Simulation summary

With SevenNet-0 (machine-learned potential), we obtain for a Zn4SSe3(010) slab [Cm] (3.9 Å film) a surface energy of 0.26 J/m².
Calculations on an Y5SbBi4(110) slab [I4/m] (13.9 Å film) with WC (remark: doubtful: it includes the strain energy of another functional's geometry) yield a surface energy of 0.87 J/m².
Calculations on a γ-manganese dioxide(001) slab [C2/m] (19.6 Å film) with DFT (LDA) (remark: not the ground state; doubtful: it includes the strain energy of another functional's geometry) yield a surface energy of 1.02 J/m².
With PET-OMat-S (machine-learned potential), we obtain for a Mg3ZnAl3Ge2(10-10) slab [P-62m] (17.5 Å film) a surface energy of 0.72 J/m².